Ni(acac) adsorbed on Ni/Si-terminated NiSi(010) (axes b < a < c), acac: acetylacetonate by rev-vdW-DF2 → smallest bond length between Ni of the adsorbate and Si of the surface 2.21 Å, d_min(Ni_ads-Ni_surf) 2.35 Å, smallest bond length between C of the adsorbate and Si of the surface 2.02 Å, smallest bond length between O of the adsorbate and Si of the surface 1.68 Å, smallest bond length between C of the adsorbate and Ni of the surface 2.16 Å, maximum C–C bond distance in the adsorbate 1.53 Å